Crystal; Case; Method; Remark; Result
O vacancy with 2 F atoms added near the interface between amorphous Al2O3 and β-Ga2O3(-201); 0.7 Å into the a-Al2O3 from interface 2; DFT (r2SCAN); "one site in one model; one charge is only metastable; the glass itself may hold the carrier; includes a wider rearrangement of the stack; the same calculation in HSE06 missed its lab check"; ε(+1/0) above the β-Ga2O3 valence band maximum 0.21 eV
interstitial hydrogen near the interface of amorphous SiO2 on (010) β-Ga2O3; 2.1 Å into the β-Ga2O3 from interface 2, bonded to 1 O at charge +1, bonded to 1 O at charge -1; HISS; "one site in one model; the H stays a proton, with its electrons on the stack's own atoms; the same calculation in HSE06 missed its lab check"; ε(+1/-1) above the β-Ga2O3 valence band maximum 5.13 eV